BEEF-vdW run on rhombohedral Cr2Ba3S6 in R-3c, no. 167, La_Ba, 1 in every 12 substituted (remark: not the ground state) finished: net magnetic moment of the simulation cell (spin only) = 25 μ_B, largest single-site spin moment (m_max) = 3.594 μ_B
r²SCAN-L run on monoclinic RuLi3O4 in P2/c, no. 13, F_O (next to 5 Li and 1 Ru), 1 in every 16 substituted finished: net magnetic moment of the simulation cell (spin only) = 1 μ_B, largest single-site spin moment (m_max) = 1.861 μ_B
LDA+U run on beta-vanadia in P21/m, no. 11, K_V (9-fold site), 1 in every 8 substituted finished: net magnetic moment of the simulation cell (spin only) = 1.961 μ_B, largest single-site spin moment (m_max) = 0.888 μ_B
r2SCAN meta-GGA run on triclinic TiKPSe5 in P-1, no. 2, neutral K_i, periodic cell with 32 atoms (remark: doubtful: two programs disagree under PBEsol) finished: net magnetic moment of the simulation cell (spin only) = 1 μ_B, largest single-site spin moment (m_max) = 0.460 μ_B
DFT (PBEsol) run on hexagonal AuRbTe in P63/mmc, no. 194, As_Te, 1 in every 8 substituted (remark: doubtful) finished: net magnetic moment of the simulation cell (spin only) = 0.325 μ_B, largest single-site spin moment (m_max) = 0.029 μ_B
r2SCAN meta-GGA run on tetragonal VY2PO8 in I-4m2, no. 119, F_O (next to 1 P), 1 in every 24 substituted finished: net magnetic moment of the simulation cell (spin only) = 1 μ_B, largest single-site spin moment (m_max) = 0.680 μ_B
DFT-LDA run on In2Al3P3Sb2 in R3m, Cd substituting for In (next to 1 P and 3 Sb), 1 in 8 (remark: doubtful: the moment doesn't fit the electron count, so bands are partly filled on this k-mesh) finished: net magnetic moment of the simulation cell (spin only) = 0.629 μ_B, largest single-site spin moment (m_max) = 0.065 μ_B
BEEF-vdW run on tetragonal magnesium boronitride (Mg3BN3) in P4/mmm, no. 123, neutral V_B, periodic cell with 56 atoms (remark: doubtful) finished: net magnetic moment of the simulation cell (spin only) = 0.042 μ_B, largest single-site spin moment (m_max) = 0.299 μ_B
r²SCAN+rVV10 run on trigonal V2MnBaLi2O8 in P-3, no. 147, neutral Vac_O (4-fold site), periodic cell with 42 atoms finished: net magnetic moment of the simulation cell (spin only) = 15 μ_B, largest single-site spin moment (m_max) = 4.265 μ_B
vdW-DF-cx run on orthorhombic barium silicide in Pnma, no. 62, Ag_Si (site 2 of 3), 1 in every 16 substituted (remark: doubtful: the moment doesn't fit the electron count, so bands are partly filled on this k-mesh) finished: net magnetic moment of the simulation cell (spin only) = 0.501 μ_B, largest single-site spin moment (m_max) = 0.036 μ_B
DFT-LDA run on tetragonal ordered TiFeRhGa0.5Al0.5 in P-4m2, no. 115, neutral Ti_Fe, periodic cell with 32 atoms (remark: doubtful: the moment doesn't fit the electron count, so bands are partly filled on this k-mesh) finished: net magnetic moment of the simulation cell (spin only) = 2.222 μ_B, largest single-site spin moment (m_max) = 0.818 μ_B
r²SCAN+rVV10 run on Ga2SeS in P-6m2, Ge substituting for Ga (site 2 of 4), 1 in 24 (remark: doubtful) finished: net magnetic moment of the simulation cell (spin only) = 0.250 μ_B, largest single-site spin moment (m_max) = 0.051 μ_B
optB88-vdW run on hexagonal silicon(IV) oxide (SiO2) in P6322, no. 182, Cu_Si, 1 in every 12 substituted finished: net magnetic moment of the simulation cell (spin only) = 2.999 μ_B, largest single-site spin moment (m_max) = 1.049 μ_B
PBEsol+U run on rhombohedral NbSc2LiO6 in R3, no. 146, W_Nb, 1 in every 4 substituted finished: net magnetic moment of the simulation cell (spin only) = 1 μ_B
r²SCAN+D4 run on monoclinic ZnBeI4 in C2, no. 5, S_I, 1 in every 24 substituted finished: net magnetic moment of the simulation cell (spin only) = 1 μ_B, largest single-site spin moment (m_max) = 0.438 μ_B
DFT (PBEsol) run on monoclinic Sc5NCl8 in C2/m, no. 12, neutral V_Sc (6-fold site), periodic cell with 28 atoms (remark: doubtful: the moment doesn't fit the electron count, so bands are partly filled on this k-mesh) finished: net magnetic moment of the simulation cell (spin only) = 0.619 μ_B, largest single-site spin moment (m_max) = 0.049 μ_B